Within mBJ, yttrium lutetium aluminum oxide (YLuAl2O6) (#164) (under biaxial strain of +1.6% in the (10-10) plane, other dimensions fixed) is found to have a hole effective mass (harmonic mean over directions) of 1.681 m_e.